Calculated properties

CaF4Pd (space group No. 140) / r2SCAN+SOC / valence-band spin splitting Δ_v 0.00 meV / k-linear spin-splitting coefficient of the valence band 0.00 eV Å / spin splitting of the conduction band 0.00 meV / conduction-band spin-splitting coefficient α 0.00 eV Å
AgAsO6Te (space group No. 163) / r2SCAN+SOC / valence-band spin splitting Δ_v 0.00 meV / k-linear spin-splitting coefficient of the valence band 0.00 eV Å / spin splitting of the conduction band 0.00 meV / conduction-band spin-splitting coefficient α 0.00 eV Å
MgGa2H2F6 (space group P-3m1) / r2SCAN+SOC / valence-band spin splitting Δ_v 0.00 meV / k-linear spin-splitting coefficient of the valence band 0.00 eV Å / spin splitting of the conduction band 0.00 meV / conduction-band spin-splitting coefficient α 0.00 eV Å
AcLaMgO4 (space group No. 63) / r2SCAN+SOC / valence-band spin splitting Δ_v 0.00 meV / k-linear spin-splitting coefficient of the valence band 0.00 eV Å / spin splitting of the conduction band 0.00 meV / conduction-band spin-splitting coefficient α 0.00 eV Å
I5Rb4Tl (space group No. 71) / r2SCAN+SOC / valence-band spin splitting Δ_v 0.00 meV / k-linear spin-splitting coefficient of the valence band 0.00 eV Å / spin splitting of the conduction band 0.00 meV / conduction-band spin-splitting coefficient α 0.00 eV Å
Li3Mg2S6Sb (space group No. 12) / r2SCAN+SOC / valence-band spin splitting Δ_v 0.00 meV / k-linear spin-splitting coefficient of the valence band 0.00 eV Å / spin splitting of the conduction band 0.00 meV / conduction-band spin-splitting coefficient α 0.00 eV Å
C10H22N2O (space group C2/c) / r2SCAN+SOC / valence-band spin splitting Δ_v 0.00 meV / k-linear spin-splitting coefficient of the valence band 0.00 eV Å / spin splitting of the conduction band 0.00 meV / conduction-band spin-splitting coefficient α 0.00 eV Å
KBaSiO3(OH) (space group P21) / r2SCAN+SOC / valence-band spin splitting Δ_v 0.00 meV / k-linear spin-splitting coefficient of the valence band 0.05 eV Å / spin splitting of the conduction band 0.00 meV
Hg2S3Zn (space group No. 156) / r2SCAN+SOC / valence-band spin splitting Δ_v 0.00 meV / k-linear spin-splitting coefficient of the valence band 0.10 eV Å / spin splitting of the conduction band 0.00 meV / conduction-band spin-splitting coefficient α 0.13 eV Å
Cl5FTiTl2 (space group No. 107) / r2SCAN+SOC / valence-band spin splitting Δ_v 0.00 meV / spin splitting of the conduction band 0.00 meV
CoSSb (space group No. 29) / r2SCAN+SOC / valence-band spin splitting Δ_v 100 meV / spin splitting of the conduction band 6 meV
Be2CaRb2S4 (space group No. 12) / r2SCAN+SOC / valence-band spin splitting Δ_v 0.00 meV / k-linear spin-splitting coefficient of the valence band 0.00 eV Å / spin splitting of the conduction band 0.00 meV / conduction-band spin-splitting coefficient α 0.00 eV Å
BrCl5Li6 (space group No. 12) / r2SCAN+SOC / valence-band spin splitting Δ_v 0.00 meV / k-linear spin-splitting coefficient of the valence band 0.00 eV Å / spin splitting of the conduction band 0.00 meV / conduction-band spin-splitting coefficient α 0.00 eV Å
Rb2TcOCl5 (space group I4mm) / r2SCAN+SOC / valence-band spin splitting Δ_v 0.00 meV / spin splitting of the conduction band 0.00 meV
CaCdSnF6 (space group P312) / r2SCAN+SOC / valence-band spin splitting Δ_v 2 meV / spin splitting of the conduction band 0.00 meV / conduction-band spin-splitting coefficient α 0.07 eV Å
GeMg4S6 (space group No. 9) / r2SCAN+SOC / valence-band spin splitting Δ_v 0.00 meV / spin splitting of the conduction band 0.00 meV